First-principles data

formula & system & functional & remark & optical permittivity along a & optical permittivity along b & optical permittivity along c \\
\hline
LaScO$_3$ (perovskite) & Pnma (No. 62), unstressed, pseudo-cubic axes ordered a ≤ b ≤ c & r2SCAN+rVV10 & not checked against measurements; from finite fields, so perhaps 2-3% low & 4.54 & 4.68 & 4.68 \\
perovskite BaTiO3 with 3 Sn for Ti in 8 formula units & one quasi-random cell, stress-free, space group Cm, pseudocubic axes a ≤ b ≤ c & PBEsol & the same calculation in PBEsol on the r2SCAN+rVV10 structure missed its lab check & 5.36 & 5.30 & 5.30 \\
TiO$_2$:Al (rutile, 2 Al_Ti + 1 V_O in 8 f.u.) & lowest-energy ordering sampled, (101) thin film, 50% of the misfit with RuO$_2$ accommodated elastically, P1 structure, undistorted rutile axes & PBEsol & the same calculation in PBEsol on the r2SCAN+rVV10 structure missed its lab check & 5.57 & 5.51 & 6.48 \\
SrSnO$_3$ (perovskite) & (001) thin film at a biaxial misfit strain of 0%, Pnma symmetry, a ≤ b in pseudocubic notation & PBEsol & the same calculation in PBEsol on the r2SCAN+rVV10 structure missed its lab check & 4.49 & 4.48 & 4.49 \\
perovskite SrTiO3 with 1 Hf for Ti in 4 formula units & (111) film clamped to the lattice of SrRuO3, space group P1, pseudocubic axes a ≤ b ≤ c & PBEsol & the same calculation in PBEsol on the r2SCAN+rVV10 structure missed its lab check; for one orientation of the dopants & 5.63 & 5.64 & 5.52 \\
periodic (001) heterostructure of rutile-structured TiO$_2$ and ZrO$_2$ & 2 and 1 cation planes in turn, stress-free, space group Cmcm, the ideal rutile cell's axes a ≤ b & LDA & the same calculation in PBEsol on the r2SCAN+rVV10 structure missed its lab check; the rutile cell can't hold a distortion that may lower it & 6.56 & 6.56 & 7.46 \\
TiO$_2$ anatase & I41/amd phase under -1% (001) epitaxial strain, crystallographic axes of ideal anatase chosen so that a ≤ b & PBEsol & the same calculation in PBEsol on the r2SCAN+rVV10 structure missed its lab check & 6.83 & 6.83 & 6.21 \\
rutile-structured TiO$_2$ with Ti-site co-substitution of 2 Ga and 1 W per 8-f.u. supercell & stress-free C2 cell, most stable atomic arrangement found, axes from the ideal rutile unit cell (a ≤ b) & PBEsol & the same calculation in PBEsol on the r2SCAN+rVV10 structure missed its lab check & 6.24 & 6.24 & 7.14 \\
TiO$_2$:Al (rutile, 2 Al_Ti + 1 V_O in 8 f.u.) & most energetically favorable configuration examined, (110) film with -1% biaxial misfit strain, symmetry Cm, ideal rutile parent-cell axes a ≤ b & PBEsol on r2SCAN+rVV10 geometries & this method missed its lab check & 5.50 & 5.50 & 6.42 \\
TiO$_2$ in the rutile structure with Al on 2 of the Ti sites and Li on 2 of the interstitial sites in 8 formula units & stress-free C2 cell, most stable atomic arrangement found, axes from the ideal rutile unit cell (a ≤ b) & PBEsol on r2SCAN+rVV10 geometries & this method missed its lab check & 5.34 & 5.41 & 6.45 \\
a (110) superlattice of rock-salt SrO and BaO & 2 and 2 cation planes in turn, stress-free, space group Pmmn, pseudocubic axes a ≤ b & PBEsol on r2SCAN+rVV10 geometries & this method missed its lab check & 4.09 & 4.09 & 4.14 \\
anatase TiO2 with 1 Hf for Ti in 8 formula units & (101) film at 0% biaxial strain, space group P-42m, the ideal anatase cell's axes & PBEsol on r2SCAN+rVV10 geometries & this method missed its lab check & 6.50 & 6.50 & 5.91 \\
perovskite SrTiO3 with 3 Ba for Sr in 4 formula units & lowest arrangement found, stress-free, space group Pm, pseudocubic axes a ≤ b ≤ c & LDA & the same calculation in PBEsol on the r2SCAN+rVV10 structure missed its lab check; a lower form of the perovskite cell exists & 6.42 & 6.29 & 6.29 \\
rutile-structured TiO$_2$ with Ti-site co-substitution of 1 Al and 1 Ta per 16-f.u. supercell & lowest arrangement found, stress-free, space group Fmmm, the ideal rutile cell's axes a ≤ b & PBEsol & the same calculation in PBEsol on the r2SCAN+rVV10 structure missed its lab check & 6.91 & 6.91 & 8.26 \\
Sc/W co-substituted anatase TiO$_2$ with 2 Sc and 1 W on the Ti sublattice per 8 f.u. & stress-free Cm phase, most stable arrangement tested, ideal anatase frame with a ≤ b & LDA & the same calculation in PBEsol on the r2SCAN+rVV10 structure missed its lab check & 6.13 & 5.98 & 5.57 \\
rutile-phase TiO$_2$ & (111) thin film strained to match RhO$_2$ in plane, space group C2/m, a ≤ b in the ideal rutile setting & PBEsol on r2SCAN+rVV10 geometries & this method missed its lab check; its symmetry isn't settled & 7.33 & 7.33 & 8.61 \\
perovskite-type SrTiO$_3$/CaHfO$_3$ superlattice with (111) interfaces & 1 and 1 cation planes in turn, stress-free, space group Pc, pseudocubic axes a ≤ b ≤ c & LDA & the same calculation in PBEsol on the r2SCAN+rVV10 structure missed its lab check & 5.24 & 5.26 & 5.26 \\
perovskite CaTiO$_3$:La,Al (6 La_Ca + 6 Al_Ti per 8 f.u.) & one quasi-random cell, stress-free, space group Amm2, pseudocubic axes a ≤ b ≤ c & PBEsol & the same calculation in PBEsol on the r2SCAN+rVV10 structure missed its lab check & 5.00 & 4.97 & 4.97 \\
perovskite-type SrTiO$_3$/SrZrO$_3$ superlattice with (110) interfaces & period of 1 + 1 cation layers, stress-free P21 structure, a ≤ b in pseudocubic notation & PBEsol & the same calculation in PBEsol on the r2SCAN+rVV10 structure missed its lab check & 5.17 & 5.20 & 4.84 \\
rutile-phase TiO$_2$ & (001) thin film strained to match WO$_2$ in plane, space group I$\bar{4}$, a ≤ b in the ideal rutile setting & PBEsol & the same calculation in PBEsol on the r2SCAN+rVV10 structure missed its lab check & 5.58 & 5.58 & 7.66 \\
TiO$_2$ in the rutile structure with Sr on 1 of the Ti sites and F on 2 of the O sites in 8 formula units & lowest-energy ordering found, stress-free Imm2 structure, ideal rutile setting with a ≤ b & LDA & the same calculation in PBEsol on the r2SCAN+rVV10 structure missed its lab check & 5.40 & 5.40 & 5.75 \\
perovskite SrTiO3 with 1 In for Ti and 1 interstitial H in 4 formula units & lowest arrangement found, stress-free, space group P1, pseudocubic axes a ≤ b ≤ c & LDA & the same calculation in PBEsol on the r2SCAN+rVV10 structure missed its lab check & 5.49 & 5.12 & 5.13 \\
rutile-structured TiO$_2$ with Ti-site co-substitution of 1 Al and 1 P per 16-f.u. supercell & stress-free P1 cell, most stable atomic arrangement found, axes from the ideal rutile unit cell (a ≤ b) & PBEsol on r2SCAN+rVV10 geometries & this method missed its lab check; the rutile cell can't hold a distortion that may lower it & 6.29 & 6.34 & 7.53 \\
TiO$_2$:Sc (rutile, 2 Sc_Ti + 1 V_O in 8 f.u.) & lowest-energy config. found, fully strained (101) epi film on RuO$_2$, SG P1, ideal rutile a, b, c axes & PBEsol & the same calculation in PBEsol on the r2SCAN+rVV10 structure missed its lab check & 5.96 & 5.76 & 6.46 \\